Calculations on Cl4 K2 Pd1 (P4/mmm) with r2SCAN+rVV10 yield an average Bader volume of K of 20.2 Å^3, an average Bader volume of Pd of 21.0 Å^3 and an average Bader volume of Cl of 30.6 Å^3. Calculations on La6 Sb2 Sn1 Te3 (C2/m) with r2SCAN+rVV10 yield a ħω_p of 3.28 eV, a Fermi velocity vF (rms) of 6.33 ×10⁵ m/s, a ρ·λ of 29.6 ×10⁻¹⁶ Ω m², a plasma frequency along the direction where it is lowest of 3.22 eV, an ωp,max of 3.32 eV and a ρλ product along the best axis of 28.9 ×10⁻¹⁶ Ω m². With r2SCAN, we obtain for Ba3AgGa4 (Pmmn) an average interband dielectric loss factor ε″ over the 800–2500 nm band of 25. With r2SCAN, we obtain for LiCu2P2 (I4/mmm) a ħω_p of 4.88 eV, a Fermi velocity vF (rms) of 8.35 ×10⁵ m/s, a ρ·λ of 17.3 ×10⁻¹⁶ Ω m², a plasma frequency along the direction where it is lowest of 4.83 eV, an ωp,max of 4.98 eV and a ρλ product along the best axis of 16.8 ×10⁻¹⁶ Ω m².